{"formula": "Ba3ClF5", "sg": "R3m", "case": "element: F, temperature: 800, vacancies: 0", "xc": "PET-MAD, by classical dynamics", "log10 of the F-ion conductivity (or its upper bound) at 800 K in the defect-free crystal from MD with a universal machine-learning potential [S/cm]": -0.49, "activation energy of fluorine self-diffusion in the pristine crystal from universal-potential molecular dynamics [eV]": 0.38}
{"formula": "orthorhombic F6 Rb2 Zr1", "sg": "Cmcm, no. 63", "case": "element: F, temperature: 800, vacancies: 0", "xc": "PET-MAD, by classical dynamics", "remark": "an upper limit, from simulated cells that differ widely", "log10 of the F-ion conductivity (or its upper bound) at 800 K in the defect-free crystal from MD with a universal machine-learning potential [S/cm]": -0.92}